Computed values

Formula	Space group	Case	Method	Result	observed
ordered In₀.₂₅Al₀.₇₅Sb₀.₅As₀.₅	R3m, no. 160	in the unit cell of InGa₃Sb₂As₂	HSEsol	calculated minimum vertical band gap 0.990 eV	-
Na₂LaScSeS₃	Pm, no. 6	-	PBE0	calculated minimum vertical band gap 3.550 eV	-
InGa4BSb6	P3m1	-	r2SCAN0	calculated minimum vertical band gap 0.632 eV	-
Rb₂HgSe	Fm3̄m, no. 225	in the unit cell of Cs₂HgSe	GW (G0W0@HSE06)	calculated minimum vertical band gap 2.848 eV	-
Ba₃PtO₄	I4/mmm, no. 139	+0.5% (001) biaxial strain	DD-r2SCANH	calculated minimum vertical band gap 3.701 eV	-
ordered Cd₀.₅Zn₀.₅S	P3m1, no. 156	+2% (0001) biaxial strain	LDA	calculated minimum vertical band gap 1.123 eV	-
CsLi₂RhCl₆	R3̄, no. 148	external pressure of 6 GPa	WC	calculated minimum vertical band gap 2.076 eV	-
ordered Ge₀.₂₅Si₀.₇₅	P2/m, no. 10	-1.5% (010) biaxial strain	r2SCAN+rVV10	calculated minimum vertical band gap 0.283 eV	-
ordered AlP₀.₆₂₅Sb₀.₃₇₅	Pm, no. 6	-	HSE06	calculated minimum vertical band gap 1.064 eV	-
ordered Mg₀.₂₅Cd₀.₇₅S₀.₅Se₀.₅	R3m, no. 160	-	HSEsol	calculated minimum vertical band gap 1.207 eV; hole effective mass (harmonic mean over directions) 0.502 m_0	-
HfPtS₃Te	P3m1, no. 156	-	rVV10	calculated minimum vertical band gap 0.804 eV	-
Al₂B₃N₅	R3m, no. 160	(0001) biaxial strain, ε_∥ = -2.25%, ε_⊥ = 0	HSE06	calculated minimum vertical band gap 4.879 eV	-
Sr₃Sc₂Li₂O₅Se₂	I4/mmm, no. 139	-	HSE06	calculated minimum vertical band gap 4.214 eV	-
zircon-type lutetium orthophosphate	-	ε = +3% along [001], all other strain components zero	HSE06	calculated minimum vertical band gap 7.692 eV	unstrained LuPO4 (I41/amd): band gap 8.27 eV (approximate value)
InAl2NAs2	Imm2	-0.75% biaxial strain in the (100) plane	HSE06	calculated minimum vertical band gap 0.928 eV; energy relative to the unstrained structure 1.340 meV atom⁻¹; average in-plane stress (σ_xx + σ_yy)/2 (tensile > 0) -1.464 GPa	-
Ba₂InAlO₅	Imma, no. 74	-	SCAN0	calculated minimum vertical band gap 4.306 eV	-